First-principles data

compound, system, functional, remark, electron-impact ionisation rate coefficient for Maxwellian electrons at kT = 2 eV [m³/s], electron-impact ionisation rate coefficient for Maxwellian electrons at kT = 3 eV [m³/s], electron-impact ionisation rate coefficient for Maxwellian electrons at kT = 5 eV [m³/s], electron-impact ionisation rate coefficient for Maxwellian electrons at kT = 10 eV [m³/s]
gaseous InBr3, name: indium tribromide, binary-encounter-Bethe (BEB) theory on G0W0 levels//ωB97X-D3(BJ), not checked against measurements, 4.7e-16, 4.1e-15, 2.7e-14, 1.3e-13
gaseous Te2, name: ditellurium, binary-encounter-Bethe (BEB) theory on G0W0 levels//ωB97X-D3(BJ), not checked against measurements, 1.2e-15, 7.2e-15, 3.3e-14, 1.2e-13